DFT results

Q: What does r2SCAN+D3(BJ) give for Mo3S3Se2Te (Cm) (+1.5% biaxial strain in the (001) plane)?
A: The cell length a is 17.19 Å, the cell parameter along the b axis is 3.324 Å, the length of lattice vector c is 6.730 Å, the mass density is 6.030 g cm⁻³, the mean nearest-neighbour (NN) spacing is 2.471 Å and the minimum distance from S to its nearest neighbors is 2.399 Å.